DFT results

* lone Ti ad-atom directly on ZrN(100), with no layer in between: RPBE (remark: the same calculation in r2SCAN+rVV10 missed its lab check on barriers; the program warned about an electronic state) lowest hopping diffusion barrier 0.971 eV
* Ag/Zn(0001) (single adatom): r2SCAN+rVV10 (remark: this method missed its lab check on barriers) lowest hopping diffusion barrier 0.048 eV
* isolated W adatom on Pt(111) covered with 0.25 ML of C: r2SCAN+rVV10 (remark: not checked against measurements; the program warned about an electronic state; the added element's arrangement is assumed) lowest hopping diffusion barrier 1.339 eV
* a single Ir adatom on Co(0001) under 3% of biaxial compression: r2SCAN+rVV10 (remark: not checked against measurements) lowest hopping diffusion barrier 0.016 eV